Calculated properties

## CuPbO2, sheet
LDA results
remark: doubtful
work function φ: 4.38 eV

## ordered HfS₀.₂₅Se₀.₂₅Te₁.₅, sheet, on the lattice of Mo4SSeTe6
LDA results
remark: doubtful
work function φ: 4.75 eV

## WReS₄, sheet, +2% biaxial strain in its plane
PBE results
work function φ: 4.23 eV

## TiReS₄, sheet, -0.75% biaxial strain in its plane
PBEsol results
work function φ: 5.79 eV

## SnTe₂ (tin ditelluride), sheet
PW91 results
work function φ: 5.19 eV

## SnTe₅, sheet
PBEsol results
work function φ: 4.91 eV

## TiMoSe4, sheet, on the lattice of WMoSe4
HSE06 results
remark: doubtful: this k-mesh is coarse for a metal
work function φ: 5.74 eV

## NbSe₂ (niobium diselenide), sheet
LDA results
work function φ: 5.76 eV

## TaSe₂ (tantalum diselenide), sheet
PBE results
work function φ: 5.37 eV

## V3SSe2Te3, sheet
rev-vdW-DF2 results
remark: doubtful
work function φ: 5.23 eV

## HfMoN₂Cl₂, sheet
PBE results
remark: doubtful
work function φ: 4.89 eV

## MoNbTe₄, sheet
PBEsol results
work function φ: 5.04 eV